First-principles data

optB86b-vdW gives CuAu₇(SeO₃)₈ in P1 a volumetric mass density of 6.63 g/cm3 and a signed distance to the hull of all other phases (positive above) of 44 meV/atom.